First-principles data

Sr4PbS5 in I4/m, #87, (1 1 0) surface plane, 6.7 Å film by DFT-r2SCAN -> VBM depth below vacuum 4.20 eV